Calculated properties

Zr0.7Mg0.3O1.7/4H-SiC interface by r2SCAN with hybrid band edges (remark: a learned potential made the glass; this method failed a lab check: barrier for electrons) → conduction band offset (Zr0.7Mg0.3O1.7 relative to 4H-SiC) 0.309 eV
AgHf gate electrode on ZrO2 by DFT (r2SCAN) (remark: a learned potential made the glass) → Φm,vac (separated metal slab) 3.682 eV, ideal work of separation with unrelaxed surfaces 2.639 J m⁻²
WGe2 on ZnTe (110) by r2SCAN with HSE06 band edges (remark: this method failed a lab check: a barrier's change between two contacts on one III–V crystal; this method failed a lab check: a barrier's change between two nitrides or other such compounds on Si or Ge) → n-type barrier height 1.32 eV, p-type barrier height 0.64 eV
BaPt gate electrode on HfO2 by DFT (r2SCAN) (remark: a learned potential made the glass) → Φm,vac (separated metal slab) 2.304 eV, ideal work of separation with unrelaxed surfaces 1.867 J m⁻²
MgO (100) deposited on CdSiAs2 (101) by r2SCAN+rVV10 → interfacial work of separation 0.30 J m⁻², shortest film–substrate distance 2.36 Å, interfacial dipole -0.79 eV
BeSe (100) deposited on SrO (100) by r2SCAN+rVV10 → interfacial work of separation 1.74 J m⁻², shortest film–substrate distance 1.53 Å, interfacial dipole 3.28 eV
LaSi2 on BP (001) by r2SCAN with HSE06 band edges (remark: this method failed a lab check: a barrier's change between two contacts on one III–V crystal; this method failed a lab check: a barrier's change between two nitrides or other such compounds on Si or Ge) → n-type barrier height 0.85 eV, p-type barrier height 1.10 eV
1L MoTe2 on a ZrN (100) electrode by r2SCAN+rVV10 → work of separation without relaxation 1.145 J m⁻², interlayer distance 3.138 Å, WF of the contact 2.201 eV, change in E_vac after adding the 2D layer 1.936 eV
CuZn on c-BN(001) by r2SCAN with HSE06 band edges (remark: this method failed its lab check) → n-type barrier height 2.81 eV, p-type barrier height 2.97 eV
ZnCN2 (110) with a CoAsS (120) overlayer by r2SCAN+rVV10 with HSE06 band edges → VBM of CoAsS relative to ZnCN2 0.78 eV, CBM of CoAsS relative to ZnCN2 -2.36 eV
P63/mmc Ti(0001) on Pm-3m FeNi3(111) by r2SCAN+rVV10 → interfacial work of separation 5.28 J m⁻², shortest film–substrate distance 2.38 Å
LaAl0.75Sc0.25O3/LaAl0.5Sc0.5O3 heterojunction, (001) orientation, at the in-plane lattice constant of LaAl0.5Sc0.5O3 by a dielectric-dependent hybrid + spin-orbit coupling → VBM of LaAl0.75Sc0.25O3 relative to LaAl0.5Sc0.5O3 0.057 eV, computed Eg(LaAl0.75Sc0.25O3) 6.084 eV, computed Eg(LaAl0.5Sc0.5O3) 6.399 eV
Pm-3m FeCo(110) on P-6m2 InSe(0001) by r2SCAN+rVV10 → shortest film–substrate distance 2.33 Å, interfacial dipole -0.12 eV
Fe (111) deposited on LaMg3 (111) by r2SCAN+rVV10 → interfacial work of separation 2.83 J m⁻², shortest film–substrate distance 2.61 Å, contact potential difference V_CPD 0.29 eV
largely disordered BaZr gate electrode on ZrO2 by DFT (r2SCAN) (remark: a learned potential made the glass) → Φm,vac (separated metal slab) 2.548 eV, ideal work of separation with unrelaxed surfaces 3.331 J m⁻²
HfPd gate electrode on ZrO2 by DFT (r2SCAN) (remark: a learned potential made the glass) → Φm,vac (separated metal slab) 3.688 eV, ideal work of separation with unrelaxed surfaces 3.544 J m⁻²
HfTe2 (0001) deposited on In2Ge2O7 (110) by r2SCAN+rVV10 → shortest film–substrate distance 3.03 Å, interfacial dipole -0.83 eV
Au (111)/Al2SiO5 (101) by r2SCAN+rVV10 with HSE06 band edges → n-type barrier height 2.81 eV
Ti3Au on CdTe (001) by DFT (r2SCAN) → interface energy 0.55 J m⁻²
Si3Ge (112) [diamond structure (110)] deposited on AlInP2 (100) [zincblende (110)], fit 2 by r2SCAN+rVV10 → interfacial work of separation 2.48 J m⁻², shortest cross-interface distance d_min 2.29 Å, interfacial dipole 0.28 eV
LaTe (100) deposited on YNiBi (100) by r2SCAN+rVV10 (remark: this method failed a lab check: work of separation) → interfacial work of separation 1.78 J m⁻²
F-43m BeS(110) on P63mc ZnO(10-10) by r2SCAN+rVV10 with HSE06 band edges → VBM of BeS relative to ZnO 0.42 eV, CBM of BeS relative to ZnO 1.98 eV
TiC on Ge (001) by DFT (r2SCAN) → interface energy 0.87 J m⁻²
P4/mmm NbIr(101) on Pm-3m TiRe(110) by r2SCAN+rVV10 → interfacial work of separation 5.48 J m⁻², shortest film–substrate distance 2.62 Å, contact potential difference V_CPD -0.52 eV